Computed values

Fe₅As in C2/m, monoclinic; DFT-r2SCAN; saturation magnetic polarisation Js 2.13 T; spin polarization of the density of states at the Fermi level -38 %
stannite-type Cu₂FeSnSe₄; DFT-r2SCAN; mean Fe spin magnetic moment including the spin polarization it induces 4 μB
Ba₂AgN in R3m, rhombohedral; r2SCAN+rVV10; E_form -0.44 eV atom⁻¹
SrCaAl₄O₈ in Imm2, orthorhombic; DFT-r2SCAN; hole effective mass along the c axis 2.4 m_e; b-axis hole mass mh,b 7.5 m_e; hole effective mass along the a axis 11 m_e
Fr5H3I2 in C2/m; r2SCAN+rVV10; volume per atom 43.8 Å3/atom
Er3FeSi3 in C2/m; DFT-r2SCAN; shear modulus 71.6 GPa; elastic modulus (E) 173 GPa; Poisson's ratio σ 0.21; ρ 7.88 g/cm³; B 98.3 GPa; universal anisotropy index A^U 0.14
RbBi(SeO₄)₂ in P3̄, trigonal; DFT-r2SCAN; C11 33.7 GPa; C12 8.5 GPa; C13 10.6 GPa; C33 18.5 GPa; C44 13.0 GPa; C14 1.5 GPa
C₁₀H₁₀N₂NiS₈ in P2₁/c, monoclinic; r2SCAN+rVV10; shortest H–C distance 1.09 Å; shortest N–C distance 1.37 Å; shortest C–C distance 1.39 Å; shortest C–S distance 1.64 Å; shortest Ni–S distance 2.14 Å
C12H12CoN2O6V2 in P-1; r2SCAN+rVV10; valence-band separation Ev1 − Ev2 within the VBM spin channel 0.10 eV
LiYbW₂O₈ in P2/c, monoclinic; DFT-r2SCAN; pressure derivative of the band gap 17.8 meV/GPa; computed V(dE_g/dV) -1.71 eV; computed rate of change of the minimum vertical gap with the natural logarithm of volume -1.71 eV; slope of ln(magnetic moment) vs. ln(volume) -0.03; B 96.0 GPa
CaCoSn3 in I4mm; DFT-r2SCAN; volume per atom 23.4 Å3/atom
Na₃AuO₂ in Ibam, orthorhombic; DFT-HSE06; computed direct band gap 2.59 eV; computed band gap with SOC 2.34 eV; computed smallest direct gap including spin–orbit coupling (SOC) 2.48 eV
AgAu₄Sn in C2/m, monoclinic; DFT-r2SCAN; ε1 at 633 nm -19; imaginary part of the dielectric function at 633 nm 15
C₇H₉CoNO₇ in P1̄, triclinic; r2SCAN+U+rVV10 shifted to the HSE06 gap; n(589 nm) at 36° from c 1.62; index of refraction at 589 nm along a principal axis tilted 24° from b 1.82; real part of the refractive index at 589 nm with the electric field 38° off the a axis 1.87
CdAlSbSe in R3m, rhombohedral; GW (G0W0@r2SCAN); computed energy band gap 1.49 eV
RbHoTe2 in R-3m; r2SCAN+rVV10; electron eff. mass (ab plane) 0.41 m_e; electron effective mass along c 0.71 m_e
Ca2Ga2Ge in C2/m; DFT-r2SCAN; mean Bader basin volume V_Bader of Ca 15.2 Å3; mean Bader basin volume V_Bader of Ga 28.3 Å3; mean Bader basin volume V_Bader of Ge 27.8 Å3
Ba₅Sn₃ in I4/mcm, tetragonal; DFT-r2SCAN; lightness (L*) 73; a* value 1; CIE b* 8; C* (CIELAB color) 8
CrB₄ in Immm, orthorhombic; DFT-r2SCAN; DOS at EF 0.086 per eV per atom
Pd2PtAu6 in C2/m; DFT-r2SCAN; ε1 at 633 nm -9.4; imaginary part of the dielectric function at 633 nm 17
Ba₂FeO₄ in P2₁/c, monoclinic; DFT-HSE06; computed energy band gap 2.48 eV
SnNb₂O₆ in R3m, rhombohedral; DFT-r2SCAN; ρ 5.32 g/cm³
BaErReN₄ in P2₁/m, monoclinic; DFT-r2SCAN; volume per atom 17.4 Å3/atom
RbLuSiS₄ in Pnma, orthorhombic; r2SCAN+rVV10; shortest Si–S distance 2.09 Å; shortest Lu–S distance 2.67 Å; shortest Rb–S distance 3.18 Å
Na₄YbSi₂Te₆ in C2, monoclinic; r2SCAN+rVV10; computed energy band gap 0.43 eV
SrIr3Cu2 in P6/mmm; DFT-r2SCAN; R at λ = 450 nm 63 %; R at λ = 550 nm 64 %; R at λ = 633 nm 67 %; R at λ = 650 nm 68 %
Ba2Rh3O8 in C2/m; DFT-r2SCAN; hole effective mass at 10° from the c axis 3.6 m_e; b-axis hole mass mh,b 4.3 m_e; hole effective mass at 10° from the a* axis 9.3 m_e
RbAlS3 in Cc; DFT-HSE06; computed direct band gap 3.67 eV; computed band gap with SOC 3.55 eV
Na₃CeSb₂Te₆ in C2/m, monoclinic; r2SCAN+rVV10; E_form -0.87 eV atom⁻¹
Y₂Mg₇ in Cmcm, orthorhombic; DFT-r2SCAN; yttrium electric field gradient (Vzz) -2.02 ×10²¹ V/m²; Y quadrupolar asymmetry parameter ηQ 0.43
Cr₂As₃ in C2/m, monoclinic; DFT-r2SCAN; PDOS(EF) of chromium 3d orbitals per eV per atom of Cr 0.25; PDOS(EF) of arsenic 4s orbitals per eV per atom of As 0.011; PDOS(EF) of arsenic 4p orbitals per eV per atom of As 0.19
V₂Rh₃Cu in Cmmm, orthorhombic; DFT-r2SCAN; bare plasma frequency ωpl 2.98 eV; root-mean-square Fermi velocity 2.77 ×10⁵ m/s; ρ·λ 17.5 ×10⁻¹⁶ Ω m²; ħω_p,min 2.48 eV; ωp,max 3.27 eV; product of resistivity and electron mean free path along the most favourable axis 14.5 ×10⁻¹⁶ Ω m²